Q: What does r2SCAN+rVV10 fit to orders, Monte Carlo give for rhombohedral GdIBr in R3m?
A: The Curie temperature by the fit to orders is 324 K.

Q: What does DFT (r2SCAN) give for Mn6GaGe in P-6m2?
A: The largest atomic moment is 3.69 μB, the magnetisation is 0.61 T, the size of the spin polarisation at Fermi level is 32 % and the lead of parallel spins over the best other order is -86 meV per magnetic atom.

Q: What does DFT (r2SCAN) give for tetragonal GaMnLa in P4/nmm?
A: The formation energy is -0.5 eV per atom.

Task: estimate the DFT (r2SCAN) result for triclinic Ba₃CS in P1̄.
Answer: volume 40 Å³ per atom

Task: estimate the DFT (r2SCAN) result for rhombohedral Al₃MgSbO₈ in R3̄m.
Answer: magnetic moment 0.0 μB per atom